Simulation summary

W5Mo (space group Cmmm), (010) surface, 4.5 Å film by PBEsol (remark: doubtful) => mean density of states in a window of roughly ±0.2 eV centred on E$_{F}$ 1.020 states/eV per atom
HfTiSi$_{2}$ (space group P2$_{1}$/m), (110)-oriented surface, 15.1 Å film by PBE => average nearest-neighbor distance 2.518 Å, film thickness measured between the outermost atomic centers 13.83 Å, minimum distance between any two atoms 2.378 Å
LaBC (space group I4mm), (100)-oriented surface, 6.0 Å film by r2SCAN => γ$_{surf}$ 1.30 J/m2
TaSe$_{2}$, ultrathin sheet by PBEsol (remark: doubtful) => mean density of states in a window of roughly ±0.4 eV centred on E$_{F}$ 0.478 states/eV per atom
Bi$_{2}$Te$_{2}$Se, neutral $\mathrm{Te_{Se}}$ defect in a sheet, under -1% of biaxial strain in its plane, 35-atom cell by HSE06 => electron affinity χ 4.19 eV
monoclinic InGaAl2P4 (space group Cm) by PBEsol => minimum distance between any two atoms 2.339 Å
YCu$_{2}$ (space group Imma), (100)-oriented surface, 8.5 Å film by LDA (remark: doubtful: it includes the strain energy of another functional's geometry) => γ$_{surf}$ 1.60 J/m2
CoPtSi$_{4}$ (space group R$\bar{3}$m), neutral $\mathrm{Pt_{i}}$ defect, 24-atom cell, from the pure elements by PBE (remark: doubtful: it includes the strain energy of another functional's geometry) => formation energy 2.74 eV
AcN (space group P6$_{3}$mc), (10$\bar{1}$0)-oriented surface, 3.7 Å film by PBEsol => electron affinity χ 1.80 eV
ScGaAl$_{2}$O$_{6}$ (space group Pm) by PBEsol => unit cell dimension a 6.041 Å, b-axis length 3.024 Å, c 11.74 Å, theoretical density 4.232 g/cm^3, average nearest-neighbor distance 1.860 Å, angle between the a and c axes of the conventional cell 104.5 deg
BaAlBO3F2 (space group P-62c), neutral Al vacancy, 48-atom cell by r2SCAN => mean outward NN displacement Δr around the defect 0.236 Å, displacement d$_{max}$ of the most displaced host atom 0.237 Å
CdP2 (space group Pna21), (010) surface, 8.2 Å film by PBE => ionization potential 4.88 eV
HfZrTaSe$_{6}$, $\mathrm{Sb_{Se}}$ defect (next to 2 Ta and 1 Zr) in a sheet, 1 in 18 by PBEsol => E$_{vac}$ − E$_{F}$ 4.97 eV
MoOs (space group P$\bar{6}$m2), (11$\bar{2}$0)-oriented surface, 8.3 Å film by PBE (remark: doubtful: it includes the strain energy of another functional's geometry) => γ$_{surf}$ 2.99 J/m2
A15 Mo3Ge (space group Pm-3n), neutral Mo vacancy, 32-atom cell by LDA => mean density of states in a window of roughly ±0.4 eV centred on E$_{F}$ 0.521 states/eV per atom
CaCl$_{2}$ (space group Fm$\bar{3}$m), (311)-oriented surface, 10.0 Å film by PBEsol => electron affinity χ 2.83 eV